Calculated properties

| Compound | System | Method | Remark | Core-level C 1s binding-energy shift (relative to C bonded to 3 H and O in gaseous SiPh(OMe)3, 1.42 Å from its heavy neighbour) [eV] |
|---|---|---|---|---|
| amorphous Al2O3 with 7.2 OH per nm² | C atom (bonded to 3 H and O; C-O 1.44 Å) of intact adsorbed SiPh(OMe)3, coverage 0.45 per nm² | HSE06 ΔSCF on r2SCAN+rVV10 geometries | not checked against measurements; one small patch, and a learned potential made the glass; the surface is metastable, as it has a lower form | -0.17 |